DFT results

r2SCAN+U+rVV10 predicts that NaMnGeO<sub>4</sub> (Pnma) (remark: the magnetic order is undecided) has a largest atomic magnetic moment of 3.30 μ_B, a magnetization of 0.60 T and an energy gain of the FM state over the most stable alternative spin configuration of 1 meV per magnetic atom.
HSE06 hybrid DFT predicts that the strontium calcium uranium oxide Sr<sub>2</sub>CaUO<sub>6</sub> (P2<sub>1</sub>/c) has a calculated minimum direct band gap of 4.17 eV.
r2SCAN+rVV10 predicts that tetradymite-type Bi2Te2Se (R-3m) has a calculated E<sub>gap</sub> of 0.5 eV. In experiments on Bi2Te2Se (R-3m), the band gap is 0.3 eV.
r2SCAN meta-GGA predicts that the manganese iridium aluminum germanide Mn<sub>2</sub>Ir<sub>4</sub>AlGe (P4/mmm) has a density of 14.67 g/cm^3, a cohesive energy E<sub>c</sub> of 5.86 eV/atom and a DOS at E<sub>F</sub> of 0.227 per eV per atom.
r2SCAN meta-GGA gives EuSc2ThO6 (Pmc21) a density of 7.18 g/cm^3, an energy relative to the most stable decomposition products of 41 meV per atom and a cohesive energy E<sub>c</sub> of 7.10 eV/atom.
r2SCAN+rVV10 gives Ba<sub>2</sub>GeTcO<sub>6</sub> (Cmmm) a largest atomic magnetic moment of 1.48 μ_B, a magnetization of 0.00 T and an energy gain of the FM state over the most stable alternative spin configuration of -296 meV per magnetic atom.
r2SCAN meta-GGA gives the Cs-Ca-Bi compound CsCaBi (Pnma) a ΔH<sub>f</sub> of -0.9 eV/atom.
r2SCAN meta-GGA predicts that cubic RbMgH<sub>3</sub> has a magnetic moment per atom of 0.0 Bohr magnetons per atom.